DFT results

HSE06-D3(BJ)//r2SCAN+rVV10 run on clean GaN(10-10) surface, neutral P atom on N's site, 1.32 nm² cell (remark: r2SCAN+rVV10 missed its lab check) finished: segregation energy from the sixth atomic layer to the top atomic layer, negative if favourable = -2.13 eV, segregation energy from the sixth atomic layer to the second atomic layer, negative if favourable = -0.51 eV, E_seg (layer 6 → layer 3), negative if favorable = -0.29 eV, segregation energy from layer 6 to layer 4, negative if favorable = -0.05 eV